{"formula": "Ba2PbCeO6", "sg": "P21/c", "xc": "r²SCAN", "crystal density [g/cm^3]": 7.25, "cohesive energy [eV atom⁻¹]": 5.49}
{"formula": "YFeCo₂", "sg": "R3̄m", "xc": "GGA-PBE", "crystal density [g/cm^3]": 7.34, "E_hull (compound itself excluded from the hull) [meV/atom]": -21, "cohesive energy [eV atom⁻¹]": 4.96, "DOS at EF [per eV per atom]": 0.93}